| compound | space group | case | functional | remark | result |
|---|---|---|---|---|---|
| sapphire (alumina) | - | Cu_Al, charge -2, atom: Al with 6 O at 1.86 to 1.96 Å, 3.0 Å from the defect | r²SCAN | - | QTAIM atomic charge of Al in the ground state 2.53 e; Al Bader charge variation ΔQ with respect to the perfect lattice 0.01 e |
| amorphous InGaZnO4 (cooled at 270 K/ps) | - | In atom (neighbours O at 2.08, 2.08, 2.29 and 2.38 Å; nearest metal Ga at 3.19 Å; 2.04 Å from the defect) with the most spin in its sphere at an O vacancy (charge +1; the missing O was bonded to 2 In and 1 Ga; nearest metals In at 2.0 Å, In at 2.1 Å, Ga at 2.3 Å, Ga at 3.5 Å and In at 3.8 Å) | LAK on r2SCAN geometries | not checked against measurements; a learned potential made the glass; the isotropic part lacks core polarization; this form is never the stable one in HSE06 | isotropic part of the ¹¹⁵In hyperfine tensor 4492 MHz; ¹¹⁵In hyperfine interaction along the principal axis of weakest coupling 4401 MHz; ¹¹⁵In hyperfine interaction along the principal axis of second-strongest coupling 4405 MHz; ¹¹⁵In HFCC (largest-magnitude principal component) 4670 MHz |
| rhombohedral yttrium oxyfluoride | R-3m | W_Y | HSE | spin-orbit coupling matters here, and is left out; less sure for a partly filled d or f shell; the host's gap may be too narrow | (−1/−2) double acceptor level above the valence band 5.41 eV; (−1/−2) double acceptor level below the conduction band 1.22 eV |
| AsGaIn≡As• defect near the interface of Al2O3 on As-ended In0.5Ga0.5As(001) | - | at a depth of 0.9 Å in In0.5Ga0.5As, measured from interface 1 between its upper As-terminated (001) face and Al2O3 | HSE | one site in one model; the carrier is trapped on other atoms nearby | net spin moment, q = 0 1 μB; closest-neighbor bond length of the As atom, to another As, charge state 0 2.429 Å; intrinsic atomic orbital (IAO) partial charge of As in charge state 0 -0.17 e; highest Hirshfeld atomic spin density, on As, q = 0 0.56 μB |